At the optB86b-vdW level, Pt5SiBi [P4/mmm] (remark: doubtful: the average over energy may be far from the value at the Fermi level itself, and can even change the other way) shows a near-Fermi-level density of states (DOS, window half-width ≈ 0.4 eV) of 0.444 states/eV per atom.
According to r2SCAN, a Cd substitutional on Cu (CdCu) (next to 3 Ag, 3 Co and 6 Cu) in CoAg2Cu [P3m1] (16.7% Cd) has a near-Fermi-level density of states (DOS, window half-width ≈ 0.4 eV) of 0.499 states/eV per atom, a spin polarization around the Fermi energy of -47.43 %, a net spin magnetization integrated over the cell of 11.7 μ_B and a largest atomic spin magnetic moment of 2.083 μ_B.
According to PBEsol, CoPtNi3Al3 [Amm2] has a near-Fermi-level density of states (DOS, window half-width ≈ 0.4 eV) of 0.693 states/eV per atom.
According to r2SCAN, a neutral native La interstitial (La(i)) in La4Cu3S4O4 [Fmm2] (30-atom cell) has a near-Fermi-level density of states (DOS, window half-width ≈ 0.4 eV) of 0.122 states/eV per atom.